DFT results

| compound | space group | method | −ΔE_rxn for O2 uptake [eV per molecule] | first-step O2 uptake by mass [%] |
|---|---|---|---|---|
| tetragonal GeS2 | I-42d | r²SCAN+rVV10 | 4.51 | 23.4 |